Simulation summary

an optimally tuned hybrid (PBE-based) predicts that K$_{2}$Pb$_{2}$O$_{3}$ [I2$_{1}$3, No. 199] has a tuned share of exact exchange at short range of 24.0 % and a spread of the Wannier function that it's tuned on of 4.30 Å².

an optimally tuned hybrid (PBE-based) gives LiCa$_{3}$Ag$_{2}$P$_{3}$ [Amm2, No. 38] a tuned share of exact exchange at short range of 22.4 % and a spread of the Wannier function that it's tuned on of 3.11 Å².

an optimally tuned hybrid (PBE-based) gives thallium oxychloride [Pmmn, No. 59] a tuned share of exact exchange at short range of 32.5 % and a spread of the Wannier function that it's tuned on of 1.32 Å².

an optimally tuned hybrid (PBE-based) gives zinc oxide a tuned share of exact exchange at short range of 26.7 % and a spread of the Wannier function that it's tuned on of 0.99 Å².